crystal  case  method  remark  desorption energy of the etch product [eV]
HfF4(100) with one added HfF4 unit  reaction Hf(NMe2)2* + 2 F* → HfF2(NMe2)2(g) at the added Hf atom (originally bonded to 6 F), 1.52 nm² cell  r2SCAN+rVV10  not checked against measurements  2.49
fluorinated (-111)-oriented slab of monoclinic HfO2 with 18.3 × 10¹⁴ fluorine atoms per cm²  reaction Hf(PEt3)* + 4 F* → Hf vacancy + HfF4(PEt3)(g) at a top Hf atom (originally bonded to 6 F; already out on the surface, 6.3 Å from its lattice site), in a rebuilt form of the surface, 1.31 nm² cell  r2SCAN+rVV10  not checked against measurements; the surface has many rebuilt forms, and lower ones may exist; the surface is metastable, as it has a lower form  3.65
ScF3(100), fivefold site  reaction Sc(CH3CN)* + 3 F* → Sc vacancy + ScF3(CH3CN)(g) at a top Sc atom (originally bonded to 5 F), 1.62 nm² cell  RPBE//r2SCAN+rVV10  not checked against measurements; includes a rearrangement of the surface; the vacancy's form may be peculiar to r2SCAN+rVV10  4.47
(110) surface of CuCl  reaction Cu* + Cl* → Cu vacancy + CuCl(g) at a top Cu atom (originally bonded to 3 Cl), 1.60 nm² cell  HSE06-D3(BJ)//r2SCAN+rVV10  not checked against measurements; the whole slab distorted, so it may not be the real surface  2.96
fluorinated rutile SnO2 (110) facet with 9.3 × 10¹⁴ F atoms/cm²  reaction Sn(NH2)2* + 2 F* → Sn vacancy + SnF2(NH2)2(g) at a top Sn atom (originally bonded to 5 O and 1 F), 1.29 nm² cell  rev-vdW-DF2//r2SCAN+rVV10  not checked against measurements; a state may be metastable; sensitive to the slab's thickness  3.00
β-ZrF4(100) carrying one extra ZrF4 formula unit  reaction Zr(CF3COO)4* → Zr(CF3COO)4(g) at the added Zr atom (originally bonded to 6 F), 1.54 nm² cell  ωB97M-V//r2SCAN+rVV10  not checked against measurements; a state may be metastable  3.79
alpha-AlF3 (01-12) slab with one surplus AlF3 formula unit on the surface  reaction Al(CH3COO)* + 2 F* → AlF2(CH3COO)(g) at the added Al atom (originally bonded to 5 F), 1.92 nm² cell  r2SCAN+rVV10  not checked against measurements; a state may be metastable  3.47
(001) surface of SnF4  reaction Sn(tfac)3* + F* → Sn vacancy + SnF(tfac)3(g) (tfac = trifluoroacetylacetonate) at a top Sn atom (originally bonded to 6 F), 1.65 nm² cell  ωB97M-V//r2SCAN+rVV10  not checked against measurements; a state may be metastable; crowded by its periodic images  3.53